Simulation summary

formula, system, method, remark, result
the reaction H2O* → OH* + H* on Rh(100), -, harmonic transition-state theory on r²SCAN+rVV10//rev-vdW-DF2, the same calculation in rev-vdW-DF2 missed its lab check on barriers, "log10 of the forward rate constant in s⁻¹ (200 °C) 7.4; log10 of the forward rate constant in s⁻¹ (300 °C) 8.2; log10 of the forward rate constant in s⁻¹ (400 °C) 8.7; log10 of the backward rate constant in s⁻¹ (300 °C, per site at unit coverages) 4.7; log10 of the reaction probability per collision from the gas (300 °C) -1.2"
reaction H₂* + I* → HI* + H* on Si-terminated Mo₅Si₃(110), -, harmonic transition-state theory on rev-vdW-DF2, this method missed its lab check on barriers, "log10 of the forward rate constant in s⁻¹ (200 °C, per site at unit coverages) -4.5; log10 of the forward rate constant in s⁻¹ (300 °C, per site at unit coverages) -2.1; log10 of the forward rate constant in s⁻¹ (400 °C, per site at unit coverages) -0.3; log10 of the backward rate constant in s⁻¹ (300 °C, per site at unit coverages) 9.6"
C₂H₅* → CH₃* + CH₂* on Al-terminated NiAl(100), -, harmonic transition-state theory on optB88-vdW//rev-vdW-DF2, the same calculation in rev-vdW-DF2 missed its lab check on barriers, "log10 of the forward rate constant in s⁻¹ (200 °C) -4.5; log10 of the forward rate constant in s⁻¹ (300 °C) -1.4; log10 of the forward rate constant in s⁻¹ (400 °C) 0.7; log10 of the backward rate constant in s⁻¹ (300 °C, per site at unit coverages) -8.3"
reaction Ni(CH3C(CH2)CH3)Cl* → NiCl* + CH3C(CH2)CH3* on Al-terminated Ni2Al3(10-11), -, harmonic transition-state theory on RPBE//rev-vdW-DF2, -, "log10 of the forward rate constant in s⁻¹ (200 °C) 8.6; log10 of the forward rate constant in s⁻¹ (300 °C) 9.6; log10 of the forward rate constant in s⁻¹ (400 °C) 10.3; log10 of the backward rate constant in s⁻¹ (300 °C, per site at unit coverages) 7.0"
bond-breaking step that turns adsorbed N(CH₃)₃ into adsorbed CH₃N(CH₂)CH₃ plus hydrogen adatom on Al/Ru-terminated RuAl(110), -, harmonic transition-state theory on r²SCAN+rVV10//rev-vdW-DF2, the same calculation in rev-vdW-DF2 missed its lab check on barriers; the slab's lower magnetic state isn't used, "log10 of the forward rate constant in s⁻¹ (200 °C) 7.8; log10 of the forward rate constant in s⁻¹ (300 °C) 8.7; log10 of the forward rate constant in s⁻¹ (400 °C) 9.3; log10 of the backward rate constant in s⁻¹ (300 °C, per site at unit coverages) 4.0; log10 of the reaction probability per collision from the gas (300 °C) 0.0"
reaction Ru(EtCp)(dmpd)* → Ru(dmpd)* + (EtCp)* on Ru(0001) precovered with 7.5 NH per nm², "1.59 nm² cell, dmpd: 2,4-dimethylpentadienyl", harmonic transition-state theory on rev-vdW-DF2, "this method missed its lab check on clean surfaces' barriers; the layer has a lower arrangement that the search missed; DFT didn't follow the whole path; may be too fast, as any rise to the separated fragments isn't counted", "log10 of the forward rate constant in s⁻¹ (200 °C) -3.0; log10 of the forward rate constant in s⁻¹ (300 °C) 0.0; log10 of the forward rate constant in s⁻¹ (400 °C) 2.1; log10 of the reaction probability per collision from the gas (300 °C, if the layer doesn't block it) -10.8"
the reaction SiCH3* + H* → CH4* + Si* on Si/Ti-terminated C54-TiSi2(131) (axes a < b < c), -, harmonic transition-state theory on rev-vdW-DF2, this method missed its lab check on barriers, "log10 of the forward rate constant in s⁻¹ (200 °C, per site at unit coverages) -9.2; log10 of the forward rate constant in s⁻¹ (300 °C, per site at unit coverages) -5.3; log10 of the forward rate constant in s⁻¹ (400 °C, per site at unit coverages) -2.5; log10 of the backward rate constant in s⁻¹ (300 °C, per site at unit coverages) -7.3"
the reaction HCOOH* → HCOO* + H* on Mo(321) precovered with 2.7 CH2CHCH2 per nm², 1.11 nm² cell, harmonic transition-state theory on optB88-vdW//rev-vdW-DF2, the same calculation in rev-vdW-DF2 missed its lab check on clean surfaces' barriers, "log10 of the forward rate constant in s⁻¹ (200 °C) 11.3; log10 of the forward rate constant in s⁻¹ (300 °C) 11.6; log10 of the forward rate constant in s⁻¹ (400 °C) 11.8; log10 of the backward rate constant in s⁻¹ (300 °C, per site at unit coverages) -0.8"